SrF2(111) facet, reaction Sr(NH2)2* → Sr vacancy + Sr(NH2)2(g) at a top Sr atom (originally bonded to 7 F), surface unit cell of 1.29 nm²
functional: ωB97M-V//r2SCAN+rVV10
remark: not checked against measurements
energy required for desorption of the etch product: 6.23 eV

CuCl2(001) facet, reaction Cu(OiPr)* + Cl* → Cu vacancy + CuCl(OiPr)(g) at a top Cu atom (originally bonded to 4 Cl), surface unit cell of 1.67 nm²
functional: rev-vdW-DF2//r2SCAN+rVV10
remark: not checked against measurements; a lower magnetic state may exist; its electronic state is in doubt
energy required for desorption of the etch product: 2.64 eV

(010) surface of fluorinated β-Ga2O3, 11.6 F atoms/nm², reaction Ga(en)* + 3 F* → Ga vacancy + GaF3(en)(g) (en = ethylenediamine) at a top Ga atom (originally bonded to 3 F and 2 O), surface unit cell of 1.37 nm²
functional: HSE06-D3(BJ)//r2SCAN+rVV10
remark: not checked against measurements; the surface is metastable, as it has a lower form
energy required for desorption of the etch product: 5.56 eV

MgF2(110) facet, reaction Mg(OCH3)2* → Mg vacancy + Mg(OCH3)2(g) at a top Mg atom (originally bonded to 5 F), surface unit cell of 1.58 nm²
functional: RPBE//r2SCAN+rVV10
remark: not checked against measurements; a state may be metastable
energy required for desorption of the etch product: 3.84 eV